DFT results

monoclinic HfO$_2$ (P2$_1$/c), aluminum–tin complex (Al$_\text{Hf}$–Sn$_\text{Hf}$), charge 0, spin 1/2, about C1 symmetry, nucleus: Sn with 7 O at 2.03 to 2.37 Å, part of the defect, 2.28 Å from the atom with the most spin; DD-PBE0 on HSE06 geometries (remark: a lower, rearranged state exists); net spin on the atom (in its Voronoi cell) -0.005 electrons
4H-CSi (P6$_3$mc), silicon-site iridium (Ir$_\text{Si}$), 4H polytype, charge 0, spin 1/2, on the hexagonal site of Si, about Cs symmetry, nucleus: Si with 4 C at 1.88 to 1.90 Å, 3.1 Å from the atom with the most spin, mean of 2 alike; DD-PBE0 on HSE06 geometries; net spin on the atom (in its Voronoi cell) 0.007 electrons
diamond cubic Si (Fd$\bar{3}$m), indium–cobalt complex (In$_\text{Si}$–Co$_\text{i}$), charge 0, spin 1, about C3v symmetry, nucleus: Si with 4 Si at 2.35 to 2.36 Å, 4.52 Å from the atom with the most spin, mean of 3 alike; HSE06; net spin on the atom (in its Voronoi cell) 0.005 electrons; net s spin on the atom (in its PAW sphere) 0.001 electrons; net p spin on the atom (in its PAW sphere) 0.002 electrons